NaSnI3 (Imm2); r²SCAN+rVV10; me* 0.21 m₀
ScGeTe3 (R-3); r²SCAN+D4; me* 0.80 m₀
alpha-MnSe (Fm-3m); r²SCAN+rVV10; me* 1.20 m₀
Rb2TlAgBr6 (P21/c); r²SCAN+rVV10; me* 0.59 m₀